DFT results

compound & symmetry & system & theory & remark & result \\
\hline
Ac$_5$OsS$_4$ (actinium osmium sulfide) & I4/m, No. 87 & (001)-oriented surface & DFT (r2SCAN) & on (001), next to Ac and Os & energy of dissociatively adsorbed N$_2$ with adjacent fragments, using the r²SCAN functional -1.96 eV \\
Ag$_5$Bi$_4$Se$_4$S$_5$ & I4/mmm, No. 139 & (321)-oriented surface & r2SCAN+rVV10 & perhaps lowered by a distortion & surface energy 0.52 J/m² \\
Cs2Na10Pt13Cu6Au4 & C2/m & - & DFT (r2SCAN) & - & ΔH$_f$ -0.31 eV/atom \\
HoCoC$_2$ (holmium cobalt carbide) & Amm2, No. 38 & (100)-oriented surface & RPBE & on (100), nearest to Co and Ho & DFT-RPBE energy of side-by-side CH$_4$ dissociation products -0.12 eV \\
ordered Mg$_{0.75}$Hg$_{0.25}$Te & P-43m, No. 215 & (331)-oriented surface & r2SCAN+rVV10 & - & surface energy 0.50 J/m² \\
Pt$_6$Cu$_2$Be intermetallic & P-31m, No. 162 & - & DFT (r2SCAN) & - & ΔH$_f$ -0.21 eV/atom \\
K$_3$Bi$_2$(AsO$_4$)$_3$ & C2/c, No. 15 & - & DFT (r2SCAN) & - & net magnetic moment μ 0.00 μ_B/atom \\
Sr$_2$(CN$_2$)F$_2$ & P-3m1, No. 164 & - & hybrid DFT (HSE06) & - & calculated min. direct gap 5.05 eV \\
ScSiSe & P4/nmm, No. 129 & - & r2SCAN+rVV10 & - & theoretical density 4.52 g/cm³; decomposition energy (negative if stable) 142 meV per atom; cohesive energy (E$_{coh}$) 5.07 eV/atom; DOS at E$_F$ 0.36 per eV per atom \\
PtCuBe$_2$ intermetallic & P4/mmm, No. 123 & - & DFT (r2SCAN) & - & net magnetic moment μ 0.00 μ_B/atom \\
CuNiO2 & I41/amd & - & DFT (r2SCAN) & - & theoretical density 6.88 g/cm³; decomposition energy (negative if stable) 88 meV per atom; cohesive energy (E$_{coh}$) 4.44 eV/atom \\
BaTmCuS$_3$ (barium thulium copper sulfide) & Cmcm, No. 63 & light: sun, lifetime: 1, gap: HSE06, bands: semilocal & a photovoltaic cell's simulation (drift-diffusion, with HSE06's gap and AMSET on r2SCAN's bands) & - & solar cell efficiency 4 %; open-circuit voltage under solar illumination 1.27 V; short-circuit current density J$_{sc}$ normalized to solar irradiance 41 mA/W; FF under sunlight 76 % \\